First-principles data

formula	space group	system	theory	remark	result
TiTa₃C₂P₂	P3m1, no. 156	-	HSE03+SOC	-	computed band gap 0.00 eV
KCl₃	R-3m, no. 166	-	r²SCAN	-	lowest optical phonon at the zone centre (negative if imaginary) 72.18 cm⁻¹
Sc₂In₂YN₅	R3m, no. 160	-	PET-OMAD-S+D3(BJ) (machine-learned potential)	-	volume 12.0 Å³ per atom
TiV₂Ru	F-43m, no. 216	at p = 6 GPa	GGA-PBEsol	without LO-TO splitting	highest zone-center phonon 301 cm⁻¹